Simulation summary

the aqueous cleavage of the Si-O bond of Si(OH)2-O in the ring Si(OH)2O(SiH2O) (a cluster model of strained SiO2) by water, 3 further explicit waters, in pure water, associative path by r²SCAN-D4/SMD//B3LYP-D4 (remark: this method missed its lab check; in ωB97M-V/SMD it lies below a neighboring minimum, so is no barrier from that side) -> ΔG(separated reactants → TS2) at 25 °C (H transfer) -1.0 kJ/mol
aqueous cleavage of the Si-Si bond of SiH3-SiH3 (a cluster model of silicon) by F⁻, 3 further explicit waters, etchant at 1 mol/L, associative path by LC-ωPBE-D3(BJ)/SMD//B3LYP-D4 (remark: this method missed its lab check; no saddle was found, so a constrained structure stands in for it; in ωB97M-V/SMD it lies below a neighboring minimum, so is no barrier from that side) -> Gibbs free energy ΔG at 25 °C of the second transition state, in which the Si–Si bond breaks, referenced to infinitely separated reactants 105.0 kJ/mol
aqueous cleavage of the Sb-O bond of Sb(OH)2-OSb(OH)2 (a cluster model of the native oxide of a III-V compound of Sb) by H3PO4, 3 further explicit waters, etchant at 1 mol/L, associative path by PBE0-D3(BJ)/SMD//B3LYP-D4 (remark: this method missed its lab check; no saddle was found, so a constrained structure stands in for it) -> ΔG_TS2 relative to the free reactants (Sb-O breaking, T = 25 °C) 3.5 kJ/mol
HF attack on Ge(OH)3-OH in water with cleavage of the Ge-O bond, 3 further explicit waters, etchant at 1 mol/L, associative path by DLPNO-CCSD(T)/CBS//B3LYP-D4 plus ωB97M-V/SMD solvation (remark: this method missed its lab check; in ωB97M-V/SMD it lies below a neighboring minimum, so is no barrier from that side) -> ΔG(separated reactants → TS2) at 25 °C (H transfer) 30.2 kJ/mol
the aqueous cleavage of the Si-O bond of Si(OH)3-OH by NH3, 3 further explicit waters, etchant at 1 mol/L, associative path by ωB97M-V/SMD//B3LYP-D4 (remark: this method missed its lab check; in ωB97M-V/SMD it lies below a neighboring minimum, so is no barrier from that side) -> Gibbs free energy change from the isolated reactants to the second transition state (involving 2 H transfers) at 25 °C 105.8 kJ/mol, Gibbs free energy of TS3 (Si-O bond cleavage and H transfer) relative to the separated reactants at 25 °C 109.0 kJ/mol
aqueous cleavage of the Si-O bond of Si(CH2Cl)(OH)2-OSiH3 (a cluster model of a low-k film or a silane's monolayer) by HF with H3O⁺, 3 further explicit waters, etchant at 1 mol/L, its parts already together, associative path by r²SCAN-D4/SMD//B3LYP-D4 (remark: this method missed its lab check; in ωB97M-V/SMD it lies below a neighboring minimum, so is no barrier from that side) -> ΔG(separated reactants → TS2) at 25 °C (H transfer) 42.0 kJ/mol
HF-mediated hydrolytic cleavage of the silicon–hydrogen bond of SiH(SiH3)2-H (a molecular model of silicon) in water, 3 further explicit waters, etchant at 1 mol/L, associative path by r²SCAN-D4/SMD//B3LYP-D4 (remark: this method missed its lab check; in ωB97M-V/SMD it lies below a neighboring minimum, so is no barrier from that side) -> Gibbs free energy of TS2 (Si–H bond cleavage with H transfer) relative to the separated reactants at 25 °C 109.5 kJ/mol
the aqueous cleavage of the Si-Ge bond of Si(OSiH3)2(GeH3)-GeH3 (a cluster model of SiGe under its native oxide) by OH⁻, 3 further explicit waters, etchant at 1 mol/L, associative path by r²SCAN-D4/SMD//B3LYP-D4 (remark: this method missed its lab check; in ωB97M-V/SMD it lies below a neighboring minimum, so is no barrier from that side) -> ΔG_TS2 relative to the free reactants (Si-Ge breaking, T = 25 °C) -2.7 kJ/mol
In–O bond cleavage in InF2(H2O)-OIn(OH)2(H2O) (a cluster model of In2O3) by HF together with H3O⁺ in aqueous solution, 3 further explicit waters, etchant at 1 mol/L, its parts already together, a path on which the metal first binds the new group by LC-ωPBE-D3(BJ)/SMD//B3LYP-D4 (remark: this method missed its lab check; in ωB97M-V/SMD it lies below a neighboring minimum, so is no barrier from that side; includes the metal's uptake of water; the metal may hold too few waters; forms with a further bridge, which can be much lower, were left out) -> ΔG_TS2 relative to the free reactants (In-O breaking, T = 25 °C) -88.3 kJ/mol
aqueous cleavage of the Si-N bond of Si(OH)3-NH2 (a cluster model of silicon nitride) by NH2OH (by its O), 3 further explicit waters, etchant at 1 mol/L, associative path by r²SCAN-D4/SMD//B3LYP-D4 (remark: this method missed its lab check; in ωB97M-V/SMD it lies below a neighboring minimum, so is no barrier from that side) -> ΔG(separated reactants → TS2) at 25 °C (H transfer) 5.8 kJ/mol
aqueous cleavage of the Si-N bond of Si(NHSiH3)2F-NHSiH3 (a cluster model of silicon nitride) by water (helped by NH4⁺), 3 further explicit waters, etchant at 1 mol/L, associative path by LC-ωPBE-D3(BJ)/SMD//B3LYP-D4 (remark: this method missed its lab check; in ωB97M-V/SMD it lies below a neighboring minimum, so is no barrier from that side) -> ΔG(separated reactants → TS2) at 25 °C (H transfer) 65.9 kJ/mol, ΔG(TS3, 2 H transfers) vs. separated reactants at 25 °C 58.1 kJ/mol
aqueous cleavage of the Si-O bond of Si(OSiH3)2F-OSiH3 (a cluster model of SiO2) by water (helped by NH4⁺), 3 further explicit waters, etchant at 1 mol/L, associative path by LC-ωPBE-D3(BJ)/SMD//B3LYP-D4 (remark: this method missed its lab check; in ωB97M-V/SMD it lies below a neighboring minimum, so is no barrier from that side) -> ΔG(separated reactants → TS2) at 25 °C (H transfer) 52.9 kJ/mol, ΔG(separated reactants → H-transfer TS3) at 25 °C 61.6 kJ/mol, ΔG(TS4) vs. separated reactants (Si–O cleavage, 25 °C) 63.6 kJ/mol
Si–N bond cleavage by HF at Si(NH2)2-NH in the Si(NH2)2NH(SiH2NH)3 ring (silicon nitride cluster model) in aqueous solution, 3 further explicit waters, etchant at 1 mol/L, associative path by ωB97M-V/SMD//B3LYP-D4 (remark: this method missed its lab check; in ωB97M-V/SMD it lies below a neighboring minimum, so is no barrier from that side) -> Gibbs free energy change from the isolated reactants to the second transition state (involving 2 H transfers) at 25 °C 9.1 kJ/mol, ΔG(TS4) vs. separated reactants (Si–N cleavage, 25 °C) 3.4 kJ/mol
the aqueous cleavage of the B-O bond of [B(OH)F2-OSiH3]⁻ (a cluster model of borosilicate glass) by water (helped by H3PO4), 3 further explicit waters, etchant at 1 mol/L, dissociative path by PBE0-D3(BJ)/SMD//B3LYP-D4 (remark: this method missed its lab check; no saddle was found, so a constrained structure stands in for it; in ωB97M-V/SMD it lies below a neighboring minimum, so is no barrier from that side) -> free energy of the second transition state (formation of the B–O bond) relative to the isolated reactants at 25 °C 46.8 kJ/mol
the aqueous cleavage of the Si-O bond of SiF2-O in the ring SiF2O(SiH2O)4 (a cluster model of SiO2) by H3PO4, 3 further explicit waters, etchant at 1 mol/L, associative path by r²SCAN-D4/SMD//B3LYP-D4 (remark: this method missed its lab check; in ωB97M-V/SMD it lies below a neighboring minimum, so is no barrier from that side) -> ΔG(separated reactants → TS2) at 25 °C (H transfer) 32.1 kJ/mol
Si–O bond-breaking reaction of the SiO2 model cluster Si(OSiH3)3-OH with HF and H3PO4 in water, 3 further explicit waters, etchant at 1 mol/L, its parts already together, associative path by r²SCAN-D4/SMD//B3LYP-D4 (remark: this method missed its lab check; in ωB97M-V/SMD it lies below a neighboring minimum, so is no barrier from that side) -> ΔG(separated reactants → TS2) at 25 °C (H transfer) 29.3 kJ/mol, ΔG(TS3, 2 H transfers) vs. separated reactants at 25 °C 27.6 kJ/mol
Si(NH2)3-NHSiF3 + H2O reaction in aqueous solution (Si–N cleavage, silicon nitride cluster model), 3 further explicit waters, in pure water, associative path by LC-ωPBE-D3(BJ)/SMD//B3LYP-D4 (remark: this method missed its lab check; in ωB97M-V/SMD it lies below a neighboring minimum, so is no barrier from that side) -> Gibbs free energy change from the isolated reactants to the second transition state (involving 2 H transfers) at 25 °C 61.3 kJ/mol
reaction of the OH⁻ ion with GeH(SiH3)(OH)-H (a cluster model of SiGe) in water that breaks the Ge-H bond, 3 further explicit waters, etchant at 1 mol/L, associative path by ωB97M-V/SMD//B3LYP-D4 (remark: this method missed its lab check; no saddle was found, so a constrained structure stands in for it) -> ΔG_TS2 relative to the free reactants (Ge-H breaking, T = 25 °C) 99.6 kJ/mol
wet-etch reaction in which aqueous HF2⁻ cleaves the Si-N bond of SiH3-NHSiH3 (a molecular model of polysilazane or H-rich nitride), 3 further explicit waters, etchant at 1 mol/L, associative path by DLPNO-CCSD(T)/CBS//B3LYP-D4 plus ωB97M-V/SMD solvation (remark: this method missed its lab check; no saddle was found, so a constrained structure stands in for it) -> ΔG_TS2 relative to the free reactants (Si-N breaking, T = 25 °C) 2.4 kJ/mol
Y–O bond cleavage in Y(OH)F(H2O)-OY(OH)2(H2O) (a cluster model of Y2O3) by HF together with H3O⁺ in aqueous solution, 3 further explicit waters, etchant at 1 mol/L, its parts already together, a path on which the metal first binds the new group by LC-ωPBE-D3(BJ)/SMD//B3LYP-D4 (remark: this method missed its lab check; in ωB97M-V/SMD it lies below a neighboring minimum, so is no barrier from that side; includes the metal's uptake of water; the metal may hold too few waters; forms with a further bridge, which can be much lower, were left out) -> ΔG_TS2 relative to the free reactants (Y-O breaking, T = 25 °C) -180.7 kJ/mol
Si–Si bond-breaking reaction in H2O solution between the HF2⁻ anion and a corner SiF-Si unit of the H-saturated Si10 cage representing a silicon (111) facet, 3 further explicit waters, etchant at 1 mol/L, associative path by PBE0-D3(BJ)/SMD//B3LYP-D4 (remark: this method missed its lab check; no saddle was found, so a constrained structure stands in for it) -> Gibbs free energy ΔG at 25 °C of the second transition state, in which the Si–Si bond breaks, referenced to infinitely separated reactants 86.2 kJ/mol
the aqueous cleavage of the B-O bond of BF2-OSi(OH)3 (a cluster model of borosilicate glass) by H3PO4, 3 further explicit waters, etchant at 1 mol/L, associative path by LC-ωPBE-D3(BJ)/SMD//B3LYP-D4 (remark: this method missed its lab check; in ωB97M-V/SMD it lies below a neighboring minimum, so is no barrier from that side) -> Gibbs free energy change from the isolated reactants to the second transition state (involving 2 H transfers) at 25 °C -19.5 kJ/mol
the aqueous cleavage of the Si-O bond of SiH3-OH by H3PO4, 3 further explicit waters, etchant at 1 mol/L, associative path by ωB97M-V/C-PCM//B3LYP-D4 (remark: this method missed its lab check; no saddle was found, so a constrained structure stands in for it) -> ΔG_TS2 relative to the free reactants (Si-O breaking, T = 25 °C) 28.2 kJ/mol
Ge–Si oxidation by HOCl(aq) in SiGe modeled as the Ge(SiH3)(OH)2-SiH3 cluster, 3 further explicit waters, etchant at 1 mol/L, multistep oxidation by r²SCAN-D4/SMD//B3LYP-D4 (remark: this method missed its lab check; in ωB97M-V/SMD it lies below a neighboring minimum, so is no barrier from that side) -> ΔG(separated reactants → TS2) at 25 °C (H transfer) 27.4 kJ/mol